First-principles data

crystal, space group, theory, remark, highest Γ-point phonon frequency [cm^-1]
SbGaPAs, Pm, PET-MAD-S 1.6 (machine-learned potential), without LO-TO splitting, 346